Simulation summary

Aluminum incorporated on the zinc sublattice in zinc oxide (ZnO) (charge state +1, C_3v symmetry) was studied in PBEsol at r2SCAN's lattice, where its interatomic distance d_Al–O from the defect Al, averaged over 4 adjacent O atoms equals 1.803 Å.